r²SCAN+rVV10 gives the (010) surface plane of monoclinic Ba3SnP3 [P21/c, #14] (Sn-terminated, with P beneath, from the bulk band edges) an electron affinity of 2.61 eV.
Measurements on SnO (P4/nmm) find an electron affinity of 3.8 eV (printed film about 4 nm thick, UPS). HSE06 predicts that the (111) surface of SnO [Cmce] (ending in SnO over O, from the bulk band edges) has an electron affinity of 3.24 eV.
HSE06 gives the (100) surface plane of double perovskite barium magnesium tungstate [Fm-3m, #225] (O-terminated, with 2 Ba beneath, from the bulk band edges) an electron affinity of 0.56 eV.
HSE06 predicts that the (110) surface of GeSiS4 [I-4] (ending in S over SiS2, from the bulk band edges) has an electron affinity of 3.99 eV.
HSE06 predicts that the (100) surface plane of cubic perovskite strontium hafnate (SrO-terminated, with HfO2 beneath, from the bulk band edges) has an electron affinity of 0.03 eV.
HSE06 predicts that the (001) surface plane of monoclinic aluminum niobate (O-terminated, with AlO beneath, from the bulk band edges) has an electron affinity of 3.31 eV.
HSE06 predicts that the (110) surface plane of monoclinic Ni(BF4)F [C2/c, #15] (F-terminated, with B, F and F beneath, from the bulk band edges) has an electron affinity of 4.60 eV.
r²SCAN+U predicts that the (001) surface plane of monoclinic NaMnF4 [P21/c, #14] (F-terminated, with F and NaMn beneath, from the bulk band edges) has an electron affinity of 5.04 eV.
r²SCAN+rVV10 gives the (10-4) surface plane of monoclinic Sr2SiTe2S2 [P21/m, #11] (terminated by Sr0.5Te0.5 (out of Sr2SiTe2S2), with a half-occupied layer of Sr2SiTe2S2, Sr1.5SiTe1.5S2 (out of Sr2SiTe2S2) and Sr2SiTe2S2 beneath, from the bulk band edges) an electron affinity of 2.11 eV.
r²SCAN gives the (0001) surface plane of rhombohedral La4Ti3O12 [R-3, #148] (La-terminated, with 3 O beneath, from the bulk band edges) an electron affinity of 2.04 eV.
HSE06 gives the (20-1) surface plane of monoclinic Cu6Zn3Sn3Se4S8 [Cm, #8] (terminated by Cu4Se3S (out of Cu6Se4S2), with Zn3Sn3S6 beneath, from the bulk band edges) an electron affinity of 5.03 eV.
r²SCAN+U gives the (211) surface of quadruple perovskite YCu3Fe4O12 [Im-3] (ending in O over CuFe (out of YCuFe2O2), O, O, O and Cu2Fe2O2, from the bulk band edges) an electron affinity of 5.67 eV.